DFT results

Formula & Symmetry & Case & Functional & Remark & Result \\
\hline
strontium peroxide & I4/mmm & - & PBEsol, on the structure from r2SCANh & - & electronic permittivity in PBEsol 3.35 \\
ZnSiAsP & I2$_{1}$2$_{1}$2$_{1}$ & - & r2SCAN+rVV10 & - & bulk modulus 87 GPa \\
MgZr3Zn4 & I4/mmm & (100) surface & r²SCAN & - & work function 4.21 eV \\
β-bismuth tantalate & - & - & Boltzmann equation in r2SCAN & - & share of the lattice thermal conductivity that is tunnelling between modes at 300 K by the Boltzmann equation in r2SCAN 31.94 %; ratio of the best direction's lattice thermal conductivity to the worst's at 300 K by the Boltzmann equation in r2SCAN 1.40; lattice thermal conductivity in r2SCAN at 300 K in the worst direction 1.71 W/(m K); mean width of the phonons, as a share of their frequency, at 300 K by the Boltzmann equation in r2SCAN 3.97 %; mean lattice thermal conductivity at 300 K by the Boltzmann equation in r2SCAN 2.03 W/(m K) \\
Ti$_{2}$W$_{2}$C$_{3}$ & C2/m & - & r²SCAN & - & ratio of the second-greatest to the greatest of the three principal plasma energies 0.97; share of sunlight that a flat surface absorbs 46 %; transmittance of daylight through a film 10 nm thick 21 %; plasmonic quality −ε1/ε2 at 633 nm 0.00; reflectance at 633 nm 52 %; contrast of the reflectance between polarisations at 633 nm 3 points \\
cotunnite-type barium chloride & - & - & HSE & - & highest vibration at Γ, without the longitudinal shift, in HSE06 199 cm⁻¹; scattering efficiency of the strongest Raman line above 50 cm⁻¹ in HSE06 24.0 10⁻⁹ per cm and steradian; scattering efficiency of all the Raman lines above 50 cm⁻¹, longitudinal ones aside, in HSE06 145.4 10⁻⁹ per cm and steradian; share of the strongest Raman line in the spectrum's area, in HSE06 16 % \\
(010) TaNbCu2Al2 surface & Amm2 & - & r²SCAN & - & surface energy 2.24 J/m2 \\
GaAl4Sb5 & I-4 & (130) surface & r2SCAN+rVV10 & - & surface energy 0.84 J/m2 \\
As2S5 & Fdd2 & - & r2SCAN+rVV10 & - & net magnetic moment 0.00 μB/atom \\
Y$_{6}$RhS$_{5}$ & C2/m & - & r²SCAN & - & plasma energy in r2SCAN 2.37 eV; resistivity at 300 K of a square wire 8 nm wide in r2SCAN 112.7 μΩ cm; phonon-limited resistivity at 77 K by Ziman's formula 16.69 μΩ cm; Drude lifetime of the electrons at 300 K in r2SCAN 8.5 fs; rise of the phonon-limited resistivity with temperature at 300 K in r2SCAN 0.361 % per K; ratio of the highest to the lowest resistivity by direction in r2SCAN 1.34 \\
Rb$_{2}$InGe$_{4}$As$_{7}$ & Cm & temperature: 300 & Boltzmann equation in the hybrid HSE06 & - & mean lattice thermal conductivity in HSE06 at 300 K 1.21 W/(m K); lattice thermal conductivity in its worst direction at 300 K by the Boltzmann equation in HSE06 0.24 W/(m K); ratio of the best direction's lattice thermal conductivity to the worst's at 300 K by the Boltzmann equation in HSE06 10.65; mean width of the phonons, as a share of their frequency, in HSE06 at 300 K 1.8 %; share of the lattice thermal conductivity that is tunnelling between modes at 300 K by the Boltzmann equation in HSE06 6.58 % \\
Ba$_{3}$As$_{2}$P & P$\bar{6}$2m & (10$\bar{1}$2) slab & r2SCAN+rVV10 & may be polar & surface energy 0.74 J/m2 \\
K$_{3}$DySb$_{2}$O$_{6}$ & P$\bar{3}$m1 & - & HSE & 4f levels left out & calculated band gap 3.82 eV \\
Ti3TlN (001) surface & Cmcm, orthorhombic & - & r²SCAN & - & surface energy 1.85 J/m2 \\
K2LiCuF6 & Fm-3m & - & Boltzmann equation in r2SCAN+U & without scattering by spins & ratio of the best direction's lattice thermal conductivity to the worst's at 300 K by the Boltzmann equation in r2SCAN+U 1.00; lattice thermal conductivity in its worst direction at 300 K by the Boltzmann equation in r2SCAN+U 2.31 W/(m K); mean lattice thermal conductivity in r2SCAN+U at 300 K 2.31 W/(m K) \\
BaAu2SiSe4 & I222 & - & r2SCAN+rVV10 & - & volume 27.0 Å³/atom \\